crystal & space group & case & theory & remark & result \\
\hline
CoLaGeN & No. 129 & - & MACE-MPA-0 (machine-learned potential) & - & formation energy -0.84 eV atom⁻¹ \\
MnZrBa2O6 & No. 225 & - & HSE06 hybrid DFT & not the ground state & Voigt–Reuss–Hill shear modulus 113.4 GPa; VRH Young's modulus 279.7 GPa; C11 322.5 GPa; C12 100.9 GPa; C44 115.2 GPa; maximum local spin moment 2.766 μB \\
PbHfSr2O6 & No. 14 & - & HSE06 hybrid DFT & - & formation energy -2.58 eV atom⁻¹ \\
Al9MoNbTa & No. 42 & lead incorporated on the aluminum sublattice (next to 8 Al, 2 Mo and 2 Nb), 1 in 27 & HSE06 hybrid DFT & - & near-Fermi-level density of states (DOS, window half-width ≈ 0.4 eV) 0.232 states/eV per atom \\
ZnSiO3 (zinc metasilicate) & No. 30 & (010) surface plane, 3.6 Å film & GW (G₀W₀@PBEsol) & - & computed min. direct gap 5.368 eV \\
Sn2CdMg3O8 & No. 44 & neutral cadmium-on-tin antisite defect, 28-atom cell & OFR2 & - & net spin magnetization integrated over the cell 1.999 μB; maximum local spin moment 0.308 μB \\
Mn6Mo3CrV2 & No. 107 & - & SevenNet-l3i5 (machine-learned potential) & - & Voigt–Reuss–Hill shear modulus 78.38 GPa; VRH Young's modulus 212.7 GPa; highest phonon frequency at q = 0 for the cell used in the calculation 290.1 cm-1; mixing enthalpy with respect to P4/mmm VCr2Mn3 and P4/mmm VMo2Mn3 -21.22 meV/atom; VRH Poisson's ratio 0.357; polycrystalline longitudinal sound velocity 6.378 km/s \\
Co2TiSc & No. 225 & - & MACE-MPA-0 (machine-learned potential) & - & lowest ω_opt(Γ) (< 0 if imaginary) 174.9 cm-1 \\
ZnMg3Ca & No. 11 & (010) surface plane, 8.5 Å film & HSE06 hybrid DFT & doubtful: it includes the strain energy of another functional's geometry & surface energy 0.72 J m-2 \\
Sc2S2Te & No. 71 & (010) surface plane, 7.6 Å film & EV93 & - & computed band gap 1.35 eV \\
AlWTi2 & No. 225 & neutral aluminum-on-tungsten antisite defect, 32-atom cell & r2SCAN meta-GGA & - & mean outward displacement of first-shell atoms from the defect site 0.024 Å; maximum host-atom displacement 0.044 Å \\
NiMgO2 & No. 47 & copper incorporated on the nickel sublattice, 1 in 8 & r2SCAN+rVV10 & - & net spin magnetization integrated over the cell 1 μB; maximum local spin moment 1.576 μB \\
Al3Pt2Ru2Ti & No. 99 & nickel incorporated on the ruthenium sublattice (next to 4 Al, 1 Pt, 5 Ru and 4 Ti), 1 in 8 & r2SCAN meta-GGA & - & near-Fermi-level density of states (DOS, window half-width ≈ 0.4 eV) 0.340 states/eV per atom \\
OsSbTe & No. 14 & (010) surface plane, 9.8 Å film & r2SCAN+SOC & doubtful: it includes the strain energy of another functional's geometry & surface energy 1.10 J m-2 \\
Zn3RhLa2 & No. 25 & - & r2SCAN meta-GGA & - & cell parameter a 3.951 Å; b 4.495 Å; c lattice constant 7.607 Å \\
Pd4Sr2P3 & No. 119 & - & DFT (PBEsol) & without LO-TO splitting & ω_max(Γ) 357 cm-1 \\
Al2CuNi3Hf2 & No. 156 & iron incorporated on the nickel sublattice (next to 3 Al, 1 Cu, 4 Hf and 3 Ni), 8.33% Fe & r2SCAN meta-GGA & - & cell parameter a 4.081 Å; c lattice constant 7.993 Å; ⟨d⟩ from the doped site to its 11 NNs 2.610 Å; change in cell volume per atom 0.064 % \\
CuZn3S4 & No. 215 & - & HSE06 hybrid DFT & - & average volume per atom 19.4 A^3/atom \\
Ba2GeSe4 & P21/m & Te substituting for Se (site 2 of 3), 1 in 16 & r2SCAN+D3(BJ) & doubtful: it includes the strain energy of another functional's geometry & substitution energy 0.59 eV \\
GaRhSe3 & - & zinc incorporated on the gallium sublattice in a sheet, 1 in 4 & EV93 & doubtful & work function Φ 5.16 eV \\
Ge3Ga2Si31 & Cm & close pair & HSE06 hybrid DFT & doubtful: it includes the strain energy of another functional's geometry & E_int of the pair (< 0 for attraction) -0.093 eV \\
K2CdSn & Cmcm & neutral Sn-on-Cd antisite, 32-atom cell, from the pure elements & PET-OMat-S (machine-learned potential) & - & E_f 0.52 eV \\
Na2AgCl3 & Immm & (100) surface, 7.9 Å film & PBEsol+D3(BJ) & - & computed band gap 2.33 eV \\
beta-AuTi3 & No. 223 & hafnium incorporated on the titanium sublattice, 1 in 24 & HSE06 hybrid DFT & - & near-Fermi-level density of states (DOS, window half-width ≈ 0.4 eV) 0.656 states/eV per atom \\